Computed values

compound; space group; system; functional; result
Pd12TaY3; P4/mmm; neutral Y-on-Pd antisite defect (site 4 of 5), supercell of 32 atoms; r2SCAN; density of states within about 0.4 eV of the Fermi level 0.277 states/eV per atom
Al6MoNb; C2/m; -; SCAN+rVV10; "density of states within about 0.2 eV of the Fermi level 0.186 states/eV per atom; spin polarisation near the Fermi level 13.06 %; largest spin moment on one atom 0.487 μB"
Sc4RuCo; I422; -; MACE-MPA-0 (machine-learned potential); "elastic constant C44 15.63 GPa; Poisson's ratio (Hill average) 0.347; longitudinal speed of sound in a polycrystal 4.783 km/s; transverse speed of sound in a polycrystal 2.313 km/s; elastic Debye temperature 290.4 K"
SnSSe; P63mc; nanosheet, 3-layer stack; LDA; cleavage energy 0.22 J/m²
ReB2-type RuB2; -; -; LDA; density of states within about 0.2 eV of the Fermi level 0.384 states/eV per atom
LaMg2As2; P-3m1; -; MS2; density of states within about 0.4 eV of the Fermi level 0.346 states/eV per atom
As2Te5; C2/m; -; r2SCAN; density of states within about 0.4 eV of the Fermi level 0.131 states/eV per atom
PdZrSi; Pnma; Ta at the Zr position, substitution level 1/8; r²SCAN+D3(BJ)-ATM; substitution energy 1.32 eV